First-principles data

Ga3Zr7Hf3Sb3 (space group #189) by r2SCAN -> minimum Zr–Zr interatomic distance 2.76 Å, shortest Zr–Ga distance 2.82 Å, shortest Hf–Sb distance 2.86 Å
MgAgAs-type PdHoSb by r2SCAN shifted to the HSE06 gap (remark: 4f levels left out) -> refractive index n (λ → ∞) 3.88, electronic contribution to the dielectric constant 15.1, RI at 589 nm 4.39, threshold energy for direct absorption of 1 per micrometer 1.31 eV, calculated blueshift of the absorption onset from the bandgap 0.88 eV, threshold energy for direct absorption of 10 per micrometer 1.41 eV
GaY4SeS2 (space group #10) by r2SCAN -> shear modulus of elasticity 47.6 GPa, Young's modulus 119 GPa, transverse contraction ratio 0.25, crystal density 5.11 g/cc, modulus of hydrostatic compression 78.9 GPa, universal anisotropy factor A_U 1.1
C21H12F3NO3 (space group P-1) by r2SCAN+rVV10 -> mean Bader effective charge Q_B of C 0.26 e, mean Bader effective charge Q_B of H 0.13 e, mean Bader effective charge Q_B of O -1.20 e, mean Bader effective charge Q_B of N -1.34 e, mean Bader effective charge Q_B of F -0.68 e